rhombohedral H$_{2}$ZrTeO$_{6}$ (R$\bar{3}$); GW (G₀W₀@PBE); calculated smallest direct gap 5.089 eV
orthorhombic ordered Si$_{0.5}$Ge$_{0.5}$C$_{7}$ (Imm2), biaxially strained by +1.5% in the (001) plane; HSE06@PBE; calculated smallest direct gap 2.707 eV